Computed values

At the Stillinger-Weber (force field) level, wurtzite CdS (+1% biaxial strain in the (10-10) plane) shows an energy relative to the unstrained cell of 2.035 meV/atom and a mean in-plane stress, positive in tension of 1.290 GPa. According to SCAN, trigonal NiPt2Ti3Si3 (P3m1, no. 156) has a volume of 16 Å³ per atom.